First-principles data

gaseous SiCl3(iPr-amd), name: trichloro(N,N'-diisopropylacetamidinato)silane by ωB97M-V//ωB97X-D3(BJ) → C 2p weight in the excess-electron MO of the relaxed anion 48 %, N 2p weight in the excess-electron MO of the relaxed anion 24 %, H 1s weight in the excess-electron MO of the relaxed anion 6 %, Si 3p weight in the excess-electron MO of the relaxed anion 6 %, C 2s weight in the excess-electron MO of the relaxed anion 6 %, fraction of the relaxed anion's excess-electron orbital outside the occupied free-atom shells 6 %